Formula  Space group  Case  Method  Mo site moment, m(Mo) [μB]
W  Im-3m  molybdenum impurity atom on the (110) facet, unreconstructed, with the step along [1-11], on the vicinal (5 4 -1) surface with terraces 11.6 Å wide, one Mo per 8.2 Å of step, with Mo in place of a top-layer W atom in the terrace's middle  RPBE on rescaled PBEsol geometries  0.0